Simulation summary

When Ti substituting for Al (TiAl) in cubic Al$_8$SbAs$_7$ in F$\bar{4}$3m (an ordered alloy, on the 16e site with 4 As neighbours at a mean 2.48 Å) is calculated with DD-RSH-CAM, the distance from the Ti atom to its nearest neighbour, As (charge +1) is 2.49 Å, the displacement of the Ti atom from the lattice site (charge +1) is 0.04 Å, the distance from the Ti atom to its nearest neighbour, As (charge 0) is 2.55 Å, the displacement of the Ti atom from the lattice site (charge 0) is 0.03 Å, the distance from the Ti atom to its nearest neighbour, As (charge -1) is 2.60 Å and the displacement of the Ti atom from the lattice site (charge -1) is 0.01 Å.